{"formula": "ZrTi2Fe3(110) slab", "sg": "P4/mmm", "case": "slab thickness = 4.2 Å", "xc": "SevenNet-l3i5 (machine-learned potential)", "surface energy [J/m2]": 1.68}
{"formula": "Sc5Ag4Zn(101) slab", "sg": "P4/mmm", "case": "slab thickness = 9.9 Å", "xc": "HSE06", "remark": "doubtful: it includes the strain energy of another functional's geometry", "surface energy [J/m2]": 1.47}
{"formula": "CsAgS3", "sg": "C2/c", "case": "(010) surface, 12.9 Å film", "xc": "SCAN+rVV10", "remark": "doubtful: it includes the strain energy of another functional's geometry", "surface energy [J/m2]": 0.29}
{"formula": "CaZn2GaSi", "sg": "I-4m2", "case": "(100) surface, 6.0 Å film", "xc": "LDA", "remark": "doubtful: it includes the strain energy of another functional's geometry", "surface energy [J/m2]": 1.09}
{"formula": "SrLaZn2Si2(11-20) slab", "sg": "P-3m1", "case": "slab thickness = 8.4 Å", "xc": "r2SCAN+D4", "surface energy [J/m2]": 1.32}
{"formula": "Pt2Ni5(001) slab", "sg": "I4/mmm", "case": "slab thickness = 12.0 Å", "xc": "LDA", "remark": "doubtful: it includes the strain energy of another functional's geometry", "surface energy [J/m2]": 2.36}
{"formula": "Ti3RuPd4(110) slab", "sg": "P4/mmm", "case": "slab thickness = 11.2 Å", "xc": "BEEF-vdW", "remark": "doubtful: it includes the strain energy of another functional's geometry", "surface energy [J/m2]": 1.68}
{"formula": "ZrIr2Si", "sg": "Cmcm", "case": "(001) surface, 6.9 Å film", "xc": "PBEsol", "surface energy [J/m2]": 3.12}
{"formula": "CoCuInBi", "sg": "Pmc21", "case": "(110) surface, 6.4 Å film", "xc": "PBEsol+SOC", "surface energy [J/m2]": 0.57}
{"formula": "V4AuAsN2", "sg": "P-6m2", "case": "(11-20) surface, 4.5 Å film", "xc": "PBEsol", "surface energy [J/m2]": 2.02}
{"formula": "HfRh6Al5", "sg": "Cmmm", "case": "(010) surface, 6.3 Å film", "xc": "r2SCAN+SOC", "remark": "doubtful: it includes the strain energy of another functional's geometry", "surface energy [J/m2]": 2.03}
{"formula": "SnTe5(100) slab", "sg": "P2/m", "case": "slab thickness = 16.4 Å", "xc": "optPBE-vdW", "remark": "doubtful: it includes the strain energy of another functional's geometry", "surface energy [J/m2]": 0.40}
{"formula": "Pd3Cu(0001) slab", "sg": "P63/mmc", "case": "slab thickness = 6.7 Å", "xc": "PBEsol+SOC", "surface energy [J/m2]": 1.62}
{"formula": "MgPt2Ga(10-10) slab", "sg": "P63/mmc", "case": "slab thickness = 11.0 Å", "xc": "PET-OMat-S (machine-learned potential)", "surface energy [J/m2]": 1.45}
{"formula": "Al4PAsSb2(11-20) slab", "sg": "P3m1", "case": "slab thickness = 6.2 Å", "xc": "HSE06", "surface energy [J/m2]": 0.61}
{"formula": "YNi2Sb2(100) slab", "sg": "P4/nmm", "case": "slab thickness = 8.7 Å", "xc": "r2SCAN+rVV10", "surface energy [J/m2]": 0.98}